DFT results

Compound & Space group & Method & Remark & Result \\
\hline
IrHgCsF$_{6}$ & P312 & r²SCAN shifted to the HSE06 gap & - & refractive index at 589 nm (E ⊥ c) 2.17; real part of the refractive index for E ∥ c at 589 nm 1.55 \\
Sc$_{2}$Y$_{4}$La & P1 & r2SCAN meta-GGA & - & formation energy per atom 0.1 eV per atom \\
Au$_{2}$PtNi & P4mm & r2SCAN meta-GGA & - & 3d-projected local density of states at the Fermi level per eV per nickel atom 1.32; 5d-projected local density of states at the Fermi level per eV per platinum atom 0.75; 5d-projected local density of states at the Fermi level per eV per gold atom 0.12 \\
Al$_{2}$Ba & Fd-3m & r2SCAN meta-GGA & metallic, and in good metals electrons carry most of the heat & electronic thermal conductivity κ$_{e}$ at 300 K estimated using the Wiedemann-Franz law 23 W/m-K; ratio of bulk modulus to shear modulus 1.33; v$_{l}$ 4.64 km s⁻¹; S-wave velocity V$_{S}$ 2.85 km s⁻¹; mean acoustic wave velocity 3.14 km s⁻¹; characteristic Debye temperature Θ 317 K; lower limit of lattice thermal conductivity 0.66 W/m-K \\